DFT results

At the HSE06-D3(BJ)//r2SCAN+rVV10 level, the reaction O-H* + Hf(NO3)4 → O-Hf(NO3)3* + HNO3 at a full inhibitor layer of aniline (bound by aniline + OH* → C6H6N* + H2O; 4.2 per nm²) on amorphous HfO₂ with 6.7 OH/nm² (1.19 nm² cell) (remark: not checked against measurements; a surface atom is drawn up, over an unknown barrier; from a constrained structure, not a true saddle; its electronic state is in doubt; one patch of a glass that a learned potential made; the top may be a constrained point on the way into the layer) shows a TS energy relative to separated reactants of 2.15 eV and a transition-state energy difference between the inhibited and uninhibited surfaces (inhibited − uninhibited, each at its best site) of 3.63 eV.